DFT results

W2Nb2S5Te3 in P3m1, neutral antisite S on the Te sublattice (site 2 of 3), 36-atom cell by DFT-LDA -> D(E) averaged from about 0.4 eV below to about 0.4 eV above EF 0.453 states/eV per atom
Al2CuNb in P4/mmm, substitutional Zn on the Cu site, 1 in 8 by optB88-vdW -> D(E) averaged from about 0.4 eV below to about 0.4 eV above EF 0.268 states/eV per atom
SnAu2In2 in P-3m1, substitutional Ga on the Au site, 1 in 12 by r2SCAN+SOC -> D(E) averaged from about 0.4 eV below to about 0.4 eV above EF 0.401 states/eV per atom
Au3Pt4 in R-3m, substitutional Pd on the Pt site (site 1 of 2), 25% Pd by DFT-LDA -> D(E) averaged from about 0.4 eV below to about 0.4 eV above EF 1.021 states/eV per atom